When soda niter (NaNO3) (+0.5% [11-20] uniaxial strain) is calculated with PBEsol, the electron band mass is 2.43 m_e.
When ZrCoBi (space group F-43m) (+3% biaxial strain in the (110) plane) is calculated with LDA (remark: doubtful), the electron band mass is 1.74 m_e.